DFT results

At the HSE level, monoclinic HfO2 (P21/c) with Ca on 3.12% of its metal sites, 1.56% of its O sites vacant as charge compensation and an extra 1.56% vacant without it (unstressed, disorder represented by a single Hf31CaO62 quasirandom cell) (remark: not checked against measurements) shows a shortest edge of the pseudocubic cell of 5.135 Å, a middle edge of the pseudocubic cell of 5.176 Å and a longest edge of the pseudocubic cell of 5.307 Å.
According to r2SCAN+rVV10, antipolar orthorhombic (Pbca) HfO2 with Gd on 12.5% of the cation sites and compensating vacancies on 3.12% of the O sites (clamped to the polar phase's (001) plane at +2% biaxial strain, in its own lowest orientation, one quasi-random Hf28Gd4O62 cell) (remark: not checked against measurements) has a shortest edge of the pseudocubic cell of 4.987 Å, a middle edge of the pseudocubic cell of 5.166 Å and a longest edge of the pseudocubic cell of 5.361 Å.
According to r²SCAN, antipolar orthorhombic (Pbca) HfO2 with Y on 6.25% of the cation sites and compensating vacancies on 1.56% of the O sites (clamped to the polar phase's (001) plane at 0% biaxial strain, in its own lowest orientation, one quasi-random Hf30Y2O63 cell) (remark: not checked against measurements) has a shortest edge of the pseudocubic cell of 5.046 Å, a middle edge of the pseudocubic cell of 5.077 Å and a longest edge of the pseudocubic cell of 5.261 Å.
According to GGA-PBEsol, antipolar orthorhombic (Pbca) HfO2 with Y on 9.38% of the cation sites and V on 9.38% of the cation sites (stress-free, one quasi-random Hf26Y3V3O64 cell) (remark: not checked against measurements) has a shortest edge of the pseudocubic cell of 4.984 Å, a middle edge of the pseudocubic cell of 5.049 Å and a longest edge of the pseudocubic cell of 5.211 Å.
According to DFT-LDA, Hf0.5Zr0.5O2 with the monoclinic P21/c structure and dual cation substitution by Y (6.25%) and W (3.12%) (unstressed, disorder represented by a single Zr15Hf14Y2WO64 quasirandom cell) (remark: not checked against measurements) has a shortest edge of the pseudocubic cell of 5.080 Å, a middle edge of the pseudocubic cell of 5.173 Å and a longest edge of the pseudocubic cell of 5.234 Å.
At the r2SCAN+rVV10 level, the antipolar Pbca phase of Hf0.5Zr0.5O2 with Er substituted on 6.25% of the cation sites and 1.56% of the O sites vacant for charge compensation (in-plane cell vectors of the polar phase's (111) plane scaled by -2% biaxial strain, own orientation of lowest energy, one special quasi-random Hf15Zr15Er2O63 cell) (remark: not checked against measurements) shows a shortest edge of the pseudocubic cell of 4.992 Å, a middle edge of the pseudocubic cell of 5.058 Å and a longest edge of the pseudocubic cell of 5.212 Å.
According to GGA-PBEsol, strontium- and tantalum-codoped Hf0.5Zr0.5O2, space group Pbcn (No. 60), cation-site fractions 6.25% Sr and 12.5% Ta (unstressed, disorder represented by a single Hf13Zr13Ta4Sr2O64 quasirandom cell) (remark: not checked against measurements) has a shortest edge of the pseudocubic cell of 4.974 Å, a middle edge of the pseudocubic cell of 5.193 Å and a longest edge of the pseudocubic cell of 5.627 Å.
At the GGA-PBEsol level, antipolar orthorhombic HfO2 (Pbca) with 12.5 cat.% Y, 6.25 cat.% Ti and charge-compensating oxygen vacancies (3.12% of O sites) (unstressed, disorder represented by a single Hf26Y4Ti2O62 quasirandom cell) (remark: not checked against measurements) shows a shortest edge of the pseudocubic cell of 5.028 Å, a middle edge of the pseudocubic cell of 5.093 Å and a longest edge of the pseudocubic cell of 5.227 Å.
According to r²SCAN, the antipolar Pbca phase of Hf0.5Zr0.5O2 with Ho substituted on 18.8% of the cation sites and 4.69% of the O sites vacant for charge compensation (unstressed, disorder represented by a single Hf13Zr13Ho6O61 quasirandom cell) (remark: not checked against measurements; the antipolar phase is strongly distorted; a more distorted form of the stress-free antipolar phase is lower) has a shortest edge of the pseudocubic cell of 5.111 Å, a middle edge of the pseudocubic cell of 5.157 Å and a longest edge of the pseudocubic cell of 5.232 Å.
According to DFT-LDA, the antipolar Pbca phase of Hf0.5Zr0.5O2 with Sr substituted on 3.12% of the cation sites and 1.56% of the O sites vacant for charge compensation (in-plane cell vectors of the polar phase's (001) plane scaled by 0% biaxial strain, own orientation of lowest energy, one special quasi-random Zr16Hf15SrO63 cell) (remark: not checked against measurements) has a shortest edge of the pseudocubic cell of 5.003 Å, a middle edge of the pseudocubic cell of 5.032 Å and a longest edge of the pseudocubic cell of 5.207 Å.
According to HSE, monoclinic P21/c Hf0.25Zr0.75O2 with 6.25% cation-site Y doping and 1.56% of O sites vacant for charge compensation (unstressed, disorder represented by a single Zr23Hf7Y2O63 quasirandom cell) (remark: not checked against measurements) has a shortest edge of the pseudocubic cell of 5.176 Å, a middle edge of the pseudocubic cell of 5.200 Å and a longest edge of the pseudocubic cell of 5.337 Å.
At the GGA-PBEsol level, aluminum- and molybdenum-codoped HfO2, space group Pbcn (No. 60), cation-site fractions 12.5% Al and 6.25% Mo (unstressed, disorder represented by a single Hf26Al4Mo2O64 quasirandom cell) (remark: not checked against measurements) shows a shortest edge of the pseudocubic cell of 4.840 Å, a middle edge of the pseudocubic cell of 5.126 Å and a longest edge of the pseudocubic cell of 5.658 Å.